Calculated properties

[r²SCAN] (110) In1 Ir2 Nb2 Sb1 surface (I-42d, tetragonal), outermost layer In1 Ir2 Nb2 Sb1, subsurface In1 Ir2 Nb2 Sb1: mean of the two principal surface stresses (tension positive) = 2.0 N/m
[r²SCAN] (201) B2 Cr1 Ta2 surface (P4/mbm, tetragonal), outermost layer B, subsurface Ta: mean of the two principal surface stresses (tension positive) = 3.1 N/m